- PdSnF6 in R-3: hybrid DFT (HSE06) theoretical least direct gap 4.25 eV, theoretical band gap with spin-orbit coupling 4.11 eV
- ordered Mg0.8Cd0.2Te in P3m1: hybrid DFT (HSE06) theoretical band gap 2.44 eV
- ordered Mg1.5Hg0.5Au in P4/mmm: DFT (r2SCAN) phonon-limited resistivity at 300 K along the best direction 6.96 μΩ cm
- Cd2BaO3 in Immm: DFT (r2SCAN) bulk modulus 103 GPa
- LaCa2KF8 in I4/mmm, (112) slab: DFT (r2SCAN) ionization energy 8.01 eV
- Al2Mg2TeSe4 in P-3m1, (0001) slab: r2SCAN+rVV10 ionization energy 3.96 eV
- antifluorite Mg2Ge in Fm-3m: an optimally tuned hybrid (PBE-based) tuned share of exact exchange at short range 20.5 %, spread of the Wannier function that it's tuned on 4.48 Å²
- Co4Be3B in P4/mmm: DFT (PBEsol) energy of formation -0.35 eV/atom